Calculated properties

gaseous PMe2, name: dimethylphosphorus | G0W0@ωB97X-D3(BJ)//ωB97X-D3(BJ) (remark: not checked against measurements) | electron binding energy of occupied level 1, numbered downward from the highest with degenerate levels taken together 8.3 eV | electron binding energy of occupied level 2, numbered downward from the highest with degenerate levels taken together 9.6 eV | electron binding energy of occupied level 3, numbered downward from the highest with degenerate levels taken together 10.1 eV | electron binding energy of occupied level 4, numbered downward from the highest with degenerate levels taken together 12.0 eV | electron binding energy of occupied level 5, numbered downward from the highest with degenerate levels taken together 14.2 eV | electron binding energy of occupied level 6, numbered downward from the highest with degenerate levels taken together 14.4 eV
Ga_As point defect near the interface of a coherent Al0.25Ga0.75As epilayer on GaAs(001), 0.9 Å into the GaAs from interface 1, at a site bonded to 4 Ga, Fermi level at the VBM of GaAs, against α-Ga and grey As | HISS (remark: one site in one model; not converged with the cell's size; a hybrid's energy for a metal is a doubtful reference; not checked against measurements) | E_form(q = +2) 2.91 eV | E_form(q = +1) 2.71 eV | E_form(q = 0) 2.90 eV | E_form(q = -1) 3.37 eV
F diffusion along the Σ11 (332)[1-10] symmetric tilt grain boundary in bcc Mo | r²SCAN (remark: this method missed its lab check) | diffusion barrier of interstitial F along [1-10] 2.01 eV | diffusion barrier of interstitial F along [11-3] 1.06 eV
C (Fd-3m), interstitial oxygen atom at a 30° Shockley partial dislocation, Burgers vector 1/6⟨112⟩, line along ⟨110⟩, glide plane (111), core structure: glide set, with its core atoms paired along the line, one defect per 10.1 Å of line | HSE06 on r2SCAN geometries (remark: not checked against measurements) | stable q (core site, E_F − E_V = E_g/2) 0.00 e | most stable charge state in the bulk with the Fermi level at mid-gap 0.00 e
orthorhombic perovskite ZrPbO3 (Pbam), gold atom occupying a lead lattice site, on the 4h site with 8 O neighbours at a mean 2.73 Å | HSE | r_min(Au–Zr), charge state q = -3 2.98 Å | gold displacement from the lattice site in the -3 charge state 0.93 Å
TiRu (Pm-3m), vacancy-mediated iridium diffusion, on Ru's site, paired with a vacancy of Ru | PBEsol on r2SCAN geometries (remark: not checked against measurements) | vacancy–solute binding energy, positive for attraction 0.13 eV
Ru (P6_3/mmc), randomly distributed Sb_Ru substitutional defects, 12.0 per 100 lattice sites | GGA-PBEsol | density of states at the Fermi level 0.85 states/(eV atom)
Al3 adsorbed on single-layer 1T-SnS2 | r2SCAN+rVV10 (remark: this method missed its lab check; reactions weren't searched for, so a lower one may exist) | energy of the configuration with broken surface bonds relative to the lowest-energy intact one -5.23 eV